Computed values

Task: estimate the r2SCAN result for Zn3Fe [No. 221].
Answer: density 8.04 g/cm³, energy above competing phases 2 meV/atom, cohesive energy 2.29 eV/atom and states at Fermi level 0.35 per eV per atom

Task: estimate the r2SCAN result for LaCaO2 [No. 166].
Answer: density 5.68 g/cm³, energy above competing phases 87 meV/atom, cohesive energy 5.98 eV/atom and states at Fermi level 0.34 per eV per atom

Q: What does r2SCAN give for TaScCN [No. 160]?
A: The density is 9.28 g/cm³, the energy above competing phases is 113 meV/atom, the cohesive energy is 7.40 eV/atom and the states at Fermi level is 0.28 per eV per atom.

Q: What does r2SCAN give for Ti3Nb2Al [Cmmm]?
A: The density is 5.74 g/cm³, the cohesive energy is 5.21 eV/atom and the states at Fermi level is 0.909 per eV per atom.

Task: estimate the r²SCAN+rVV10 result for CsTiO10N3 [No. 4].
Answer: density 2.83 g/cm³, energy above competing phases 9 meV/atom and cohesive energy 4.40 eV/atom

Task: estimate the r2SCAN result for TaNi2Nd3O9 [No. 14].
Answer: density 7.93 g/cm³ and energy above competing phases 1 meV/atom

Task: estimate the r2SCAN result for PaCuC2 [P4/nmm].
Answer: density 11.11 g/cm³, cohesive energy 6.56 eV/atom and states at Fermi level 0.292 per eV per atom

Task: estimate the r²SCAN+U result for TaW5O20N [No. 35].
Answer: density 6.47 g/cm³ and energy above competing phases 29 meV/atom